Computed values

When the reaction SiH4* → SiH3* + H* on Rh(111) precovered with 1.3 hfac per nm² (1.57 nm² cell, hfac: hexafluoroacetylacetonate) is calculated with optB88-vdW//rev-vdW-DF2 (remark: the same calculation in rev-vdW-DF2 missed its lab check on clean surfaces' barriers; no saddle, as the path falls straight to the products; further bonds break past the saddle), the maximum energy along the proposed path relative to the separately adsorbed products is 2.44 eV and the energy of the highest point on the proposed path relative to the gas-phase reactant is -0.21 eV.